compound	space group	system	functional	remark	surface formation energy [J/m^2]
Mo₄Rh₅Zn	No. 123	(101) face, 10.8 Å thick film	HISS	doubtful: it includes the strain energy of another functional's geometry	2.9
WMoCr	No. 129	(100) face, 9.1 Å thick film	mBEEF	doubtful: it includes the strain energy of another functional's geometry	3.4
Ti₂FeAl₃	No. 194	(101̄0) face, 4.4 Å thick film	GGA-PBEsol	-	1.8
AgCu8	R-3	(10-11) surface, 11.3 Å film	GGA-PBEsol	-	1.9
Ti₃Ni₃GeSi₂	No. 189	(101̄0) face, 21.0 Å thick film	HSE	doubtful: it includes the strain energy of another functional's geometry	2.8
TiZn₆	No. 166	(0001) face, 6.9 Å thick film	HSE	doubtful: it includes the strain energy of another functional's geometry	1.1
Zr₄CoPt	No. 97	(100) face, 13.0 Å thick film	EAM (force field)	-	1.7
ordered Cr₂In₀.₅Al₀.₅C	No. 187	(112̄0) face, 7.2 Å thick film	r²SCAN	doubtful: it includes the strain energy of another functional's geometry	1.6
BaCaSn	Pnma	(001) surface, 19.1 Å film	optPBE-vdW	doubtful: it includes the strain energy of another functional's geometry	0.6
Cs2NaTiCl6	Fm-3m	(110) surface, 14.6 Å film	vdW-DF2	doubtful: it includes the strain energy of another functional's geometry	0.3
Cs₂In₂As₂O	No. 12	(010) face, 10.8 Å thick film	GGA-PBEsol	-	0.5
CoNi₂Se₄	No. 12	(001) face, 10.6 Å thick film	HSEsol	doubtful: it includes the strain energy of another functional's geometry	1.0
Au₅Zn₂	No. 15	(100) face, 12.7 Å thick film	HSE	doubtful: it includes the strain energy of another functional's geometry	1.2
Sc₈FeCu₂	No. 12	(110) face, 13.4 Å thick film	DFT-LDA	doubtful: it includes the strain energy of another functional's geometry	1.5
Ta₂S₃	No. 11	(110) face, 11.4 Å thick film	r2SCAN+SOC	doubtful: it includes the strain energy of another functional's geometry	1.5
Ra2SrPo3	P-3m1	(10-10) surface, 17.4 Å film	GGA-PBEsol	-	0.6